r²SCAN+rVV10 run on K2UAs2Se6 (P-1) finished: magnitude of the As quadrupole coupling constant = 77.2 MHz, highest nuclear quadrupole resonance frequency of arsenic = 39.0 MHz
DFT (r2SCAN) run on Ag3Cd2PuO6 (C2/m) finished: Ag–O nearest-neighbor distance = 2.06 Å, Pu–O nearest-neighbor distance = 2.16 Å, Cd–O nearest-neighbor distance = 2.31 Å
r²SCAN shifted to the HSE06 gap run on Li2BaS2 (I4/mmm) finished: ordinary refractive index at 589 nm = 2.22, index of refraction for c-polarized light (589 nm) = 2.23
DFT (r2SCAN) run on BaRhPdAl5 (Imm2) finished: ε_1 at 633 nm = -5.8, imaginary part of the dielectric function at 633 nm = 12
DFT (r2SCAN) run on zirconium silicon selenide (P4/nmm) finished: imaginary part of the interband dielectric function at 3 eV = 13, imaginary part of the interband dielectric function at 5 eV = 13
DFT (r2SCAN) run on La3Ce2PuN6 (C2/m) finished: average Bader charge of La = 1.67 e, average Bader charge of Ce = 1.85 e, average Bader charge of Pu = 1.86 e, average Bader charge of N = -1.76 e
r²SCAN+rVV10 run on Li2Ba4Cd3P6 (Cmcm) finished: modulus of rigidity = 36.2 GPa, elastic modulus (E) = 88.0 GPa, Poisson ratio = 0.21, ρ_calc = 4.84 g/cm³, inverse volume compressibility = 51.1 GPa, universal anisotropy index (5G_V/G_R + K_V/K_R − 6) = 0.07
DFT (r2SCAN) run on Y2PtCuAl4 (Amm2) finished: D(E_F) with spin-orbit interaction = 0.23 per eV per atom, cohesive energy with SOC = 4.74 eV atom⁻¹
DFT (r2SCAN) run on BaScHS2 (P4/mmm) finished: m_h* (ab plane) = 0.43 m_0, m*_h,∥c = 1.8 m_0
DFT (r2SCAN) run on Y3Pd2AuIn3 (P-62m) finished: ε_1 at 633 nm = 2.9, imaginary part of the dielectric function at 633 nm = 21
DFT (r2SCAN) run on BaBe2As2 (I4/mmm) finished: energy separation between the two highest valence bands = 0.00 eV
r²SCAN+U run on LaNiO3 (Pm-3m) finished: intensity reflection coefficient at 450 nm = 18 %, intensity reflection coefficient at 550 nm = 12 %, intensity reflection coefficient at 633 nm = 13 %, intensity reflection coefficient at 650 nm = 14 %
DFT (r2SCAN) run on gadolinium oxychloride (P4/nmm), 155Gd Mössbauer resonance finished: isomer shift δ at the Gd site referred to a source embedded in SmPd3 = 0.54 mm/s, eQV_zz(Gd) = 4.88 mm/s, EFG tensor eigenvalue V_zz for Gd = 11.1 ×10²¹ V/m², η_Q(Gd) = 0.00
DFT (r2SCAN) run on monoclinic V6C5 (C2/m) finished: 3d orbital population per V atom (occupied states) = 3.8, normalized first moment of the occupied V 3d projected density of states about E_F = -3.39 eV, 2p orbital population per C atom (occupied states) = 3.3, normalized first moment of the occupied C 2p projected density of states about E_F = -4.70 eV
DFT (r2SCAN) run on Y2Fe2RhIr2B4 (Fmmm) finished: cell volume per atom = 12.7 Å³ per atom
DFT (r2SCAN) run on MnNiRuZn (P4mm) finished: colour parameter L* = 81, a* = -1, CIELAB b* = 6, chroma in the CIE L*a*b* colour space = 6
DFT (r2SCAN) run on Y2MgIr2 (C2/c) finished: D(E_F) with spin-orbit interaction = 0.35 per eV per atom, cohesive energy with SOC = 5.29 eV atom⁻¹
DFT (r2SCAN) run on CaNiIn4 (Cmcm) finished: imaginary part of the interband dielectric function at 0.5 eV = 79, imaginary part of the interband dielectric function at 0.75 eV = 46, imaginary part of the interband dielectric function at 1 eV = 37, imaginary part of the interband dielectric function at 1.25 eV = 35, imaginary part of the interband dielectric function at 1.5 eV = 35, imaginary part of the interband dielectric function at 2 eV = 22
DFT (r2SCAN) run on VFeRu (P-3m1) finished: plasma energy = 4.09 eV, root-mean-square Fermi velocity = 4.01 ×10⁵ m/s, ρ_0 × λ = 12.4 ×10⁻¹⁶ Ω m², ħω_p,min = 3.98 eV, highest plasma frequency ω_p in any direction = 4.30 eV, ρλ product along the best axis = 11.2 ×10⁻¹⁶ Ω m²
r²SCAN+U run on CaCu2F6 (I4/mmm) finished: max. atomic-sphere spin moment m_s = 0.77 Bohr magnetons
r²SCAN+rVV10 run on KOsCl6 (R-3) finished: 3p orbital population per K atom (occupied states) = 6.0, barycentre of the filled part of the K 3p band referenced to the valence band edge E_v = -12.05 eV, 5d orbital population per Os atom (occupied states) = 5.8, barycentre of the filled part of the Os 5d band referenced to the valence band edge E_v = -3.69 eV, 3p orbital population per Cl atom (occupied states) = 5.3, barycentre of the filled part of the Cl 3p band referenced to the valence band edge E_v = -2.13 eV
r²SCAN+rVV10 run on BaBiAs (C2/m) finished: E_form = -0.82 eV atom⁻¹
DFT (r2SCAN) run on HfNiRhSn (F-43m) finished: ε_1 at 633 nm = 13, imaginary part of the dielectric function at 633 nm = 15
DFT (r2SCAN) run on Y3Cu3Al (C2/m) finished: mean Y Bader volume = 18.2 Å³, mean Cu Bader volume = 25.5 Å³, mean Al Bader volume = 15.1 Å³
r²SCAN+rVV10 run on Cs2EuAt4 (I4/mmm) finished: magnitude of the Eu quadrupole coupling constant = 57.6 MHz, highest nuclear quadrupole resonance frequency of europium = 17.3 MHz
DFT (r2SCAN) run on USnO (P4/nmm) finished: E_form = -1.97 eV atom⁻¹
DFT (r2SCAN) run on BaAg2O3 (Pmmn) finished: E_form = -1.09 eV atom⁻¹
DFT (r2SCAN) run on Ta2V3Ge (P63/mmc) finished: ε_1 at 633 nm = -2.9, imaginary part of the dielectric function at 633 nm = 28
DFT (r2SCAN) run on LaMgCuAg (F-43m) finished: mean La Bader volume = 22.6 Å³, mean Mg Bader volume = 8.7 Å³, mean Cu Bader volume = 26.5 Å³, mean Ag Bader volume = 30.5 Å³
DFT (r2SCAN) run on hafnium germanate (I41/a) finished: in-plane electron effective mass m*_ab = 0.68 m_0, electron effective mass m_e* along the c direction = 2.2 m_0
DFT (r2SCAN) run on Na3Sr(BO3)2 (P-3m1) finished: mean Na Bader volume = 9.4 Å³, mean Sr Bader volume = 17.7 Å³, mean B Bader volume = 1.7 Å³, mean O Bader volume = 19.3 Å³
DFT (r2SCAN) run on Mg3Ni2RhIn3 (P-62m) finished: plasma energy = 4.62 eV, root-mean-square Fermi velocity = 5.58 ×10⁵ m/s, ρ_0 × λ = 14.0 ×10⁻¹⁶ Ω m², ħω_p,min = 4.59 eV, highest plasma frequency ω_p in any direction = 4.64 eV, ρλ product along the best axis = 11.4 ×10⁻¹⁶ Ω m²